Simulation summary

* InGaZnO4 (space group P2/m, no. 10), Zn antisite on the Ga site paired with Sn replacing In (Zn(Ga)–Sn(In)), Ga and Zn ordered in rows, charge +1, spin 1/2, on the In site with 6 O at a mean 2.19 Å, about Cs symmetry, nucleus: Sn with 6 O at 2.07 to 2.11 Å, part of the defect, 5.81 Å from the atom with the most spin: PBEsol on HSE06 geometries (remark: not a gapped ground state in this method) N↑ − N↓ in the atom's Voronoi cell 0.000 electrons
* low-quartz SiO2 (0001) surface covered with geminal silanols at 9.7 OH groups per nm², etch step (*O)SiCl3 + HF(g) → *OH + SiCl3F(g) (HF breaking the last Si-O back bond; once the site has reacted with 1 HCl), 1.44 nm² cell: r2SCAN+rVV10 Si-F distance at the transition state (a bond that the reaction forms) 1.89 Å, O-H distance at the transition state (a bond that the reaction forms) 1.27 Å, fluorine–hydrogen separation in the transition state for the bond that breaks 1.13 Å, silicon–oxygen separation in the transition state for the bond that breaks 1.75 Å, TS imaginary frequency (lower bound) 789 cm^-1